DFT results

| Crystal | Symmetry | Functional | Remark | Formation energy referenced to the Pm-3m phases of CrNi3 and WNi3 [meV per atom] |
|---|---|---|---|---|
| Cr2WNi9 | P-3m1 | LDA | doubtful: it includes the strain energy of another functional's geometry | -41.95 |